- bismuthinite (Bi$_{2}$S$_{3}$): rVV10 frequency of the lowest Γ-point optical mode (negative values denote imaginary frequencies) 16.67 1/cm
- MoPd$_{3}$ [I4/mmm]: EAM (force field) frequency of the lowest Γ-point optical mode (negative values denote imaginary frequencies) 123.5 1/cm
- Hg$_{2}$ZnSTe$_{2}$ [Cm]: PET-MAD-S 1.6 (machine-learned potential) frequency of the lowest Γ-point optical mode (negative values denote imaginary frequencies) 23.84 1/cm
- HgCu$_{2}$Bi [Pmmn]: DFT-PBEsol frequency of the lowest Γ-point optical mode (negative values denote imaginary frequencies) 31.54 1/cm
- Zn$_{2}$Cd$_{4}$SeTe$_{5}$ [P3m1]: Stillinger-Weber (force field) frequency of the lowest Γ-point optical mode (negative values denote imaginary frequencies) 26.29 1/cm
- KLaPo$_{2}$ [P6$_{3}$/mmc]: DFT-PBEsol frequency of the lowest Γ-point optical mode (negative values denote imaginary frequencies) 21.72 1/cm
- CsRbHOCl [P1], +1.5% biaxial strain in the (001) plane: DFT-r2SCAN frequency of the lowest Γ-point optical mode (negative values denote imaginary frequencies) 30.86 1/cm
- SnGe4Si [Imm2], at 3 GPa: GFN1-xTB (tight binding) frequency of the lowest Γ-point optical mode (negative values denote imaginary frequencies) 25.53 1/cm
- CsCl-type KH [Pm$\bar{3}$m], -2.4% biaxial strain in the (001) plane: r²SCAN+D4 frequency of the lowest Γ-point optical mode (negative values denote imaginary frequencies) 490.6 1/cm, mean high-frequency relative permittivity 2.953, static refractive index n(0) averaged over directions 1.718, optical anisotropy Δn (n$_{e}$ − n$_{o}$) 0.007; vs measured: unstrained KH (Fm-3m): refractive index = 1.453 (at 589 nm, 298 K)
- Ga$_{7}$P$_{3}$As$_{3}$Sb [R3m], +2.4% uniaxial strain along [0001], other dimensions held: MACE-MPA-0 (machine-learned potential) frequency of the lowest Γ-point optical mode (negative values denote imaginary frequencies) 31.96 1/cm
- NbVO$_{5}$ [Ama2], +3.6% biaxial strain in the (001) plane: DFT-PBEsol frequency of the lowest Γ-point optical mode (negative values denote imaginary frequencies) 51.83 1/cm, mean high-frequency relative permittivity 3.727, static refractive index n(0) averaged over directions 1.931
- CuAl$_{3}$Sb$_{2}$Te$_{2}$ [P$\bar{4}$m2]: DFT-PBEsol frequency of the lowest Γ-point optical mode (negative values denote imaginary frequencies) 47.37 1/cm
- corundum-type V$_{2}$O$_{3}$ [R$\bar{3}$c]: DFT-r2SCAN frequency of the lowest Γ-point optical mode (negative values denote imaginary frequencies) 163.6 1/cm
- GaPOTeSe$_{2}$ [P1]: DFT-r2SCAN frequency of the lowest Γ-point optical mode (negative values denote imaginary frequencies) 43.87 1/cm, mean high-frequency relative permittivity 6.038, static refractive index n(0) averaged over directions 2.457
- Zr$_{3}$C$_{2}$ [R$\bar{3}$c]: DFT-PBEsol frequency of the lowest Γ-point optical mode (negative values denote imaginary frequencies) 140.5 1/cm, e-ph resistivity at 300 K (I ∥ ab) 43.29 uOhm cm, c-axis electron-phonon resistivity at 300 K 63.33 uOhm cm, λ$_{ep}$ 0.380, electronic mean free path at T = 300 K 4.205 nm
- Ag$_{5}$Cu [Pmmm]: PET-MAD-S 1.6 (machine-learned potential) frequency of the lowest Γ-point optical mode (negative values denote imaginary frequencies) 49.53 1/cm
- LaLuCo$_{2}$Si$_{2}$ [Imma], +2.4% uniaxial strain along [100], other dimensions held: DFT-r2SCAN frequency of the lowest Γ-point optical mode (negative values denote imaginary frequencies) 90.89 1/cm
- Sr3NF3 [P21/m]: DFT-PBEsol frequency of the lowest Γ-point optical mode (negative values denote imaginary frequencies) 57.64 1/cm, mean high-frequency relative permittivity 3.484, static refractive index n(0) averaged over directions 1.867
- Ca$_{2}$C$_{3}$ [C2/m]: DFT-HSE06 frequency of the lowest Γ-point optical mode (negative values denote imaginary frequencies) 161.3 1/cm
- Cs$_{3}$NaAu$_{4}$ [Pm$\bar{3}$m]: DFT-PBEsol (remark: doubtful: two programs disagree under PBEsol) frequency of the lowest Γ-point optical mode (negative values denote imaginary frequencies) -58.76 1/cm
- TiGe$_{2}$ [I4/mmm], on the lattice of MoGe2: DFT-PBEsol frequency of the lowest Γ-point optical mode (negative values denote imaginary frequencies) 154.9 1/cm
- CuCNSe [P6$_{3}$mc], on the lattice of CuCNS: DFT-PBEsol frequency of the lowest Γ-point optical mode (negative values denote imaginary frequencies) -31.51 1/cm
- Bi$_{3}$InS$_{6}$ [R3m], +4.5% biaxial strain in the (0001) plane: r²SCAN+D3(BJ) frequency of the lowest Γ-point optical mode (negative values denote imaginary frequencies) 17.13 1/cm
- LuScIn2N4 [R-3m]: PET-OMat-S+D3(BJ) (machine-learned potential) frequency of the lowest Γ-point optical mode (negative values denote imaginary frequencies) 76.98 1/cm, lattice thermal conductivity (κ$_{xx}$ + κ$_{yy}$ + κ$_{zz}$)/3 at 300 K 9.057 W/(m·K), lattice thermal conductivity perpendicular to the c axis at 300 K 10.32 W/(m·K), lattice contribution to the c-axis thermal conductivity at 300 K 6.521 W/(m·K), κ$_{l}$,avg (300 K, no isotope scattering) 9.068 W/(m·K)